DFT results

We ran HSE06 hybrid DFT on SnGePt2O8 [Immm] (remark: doubtful: the cell and its end members may not have kept one structure) and found that its excess enthalpy over a mechanical mixture of Cmmm SnPtO₄ and Cmmm GePtO₄ is 14.72 meV atom⁻¹.